Calculated properties

When the band of the antisymmetric C-H stretch of CH2 bonded to two C (2 modes per cell) at the reacting site after the step O-H* + Ir(MeCp)(chd) → O-Ir(chd)* + MeCpH (chd = 1,3-cyclohexadiene) on (101)-oriented alpha-cristobalite SiO2 with 4.9 Q3 Si-OH surface sites per nm² (supercell cross-section 1.6 nm²) is calculated with r2SCAN+rVV10 (remark: the product may have lower forms), the mean bond length ⟨r⟩ of the stretching bonds is 1.093 Å and the longitudinal interatomic force constant (Cartesian IFC) of the bond is 29.7 eV/Å².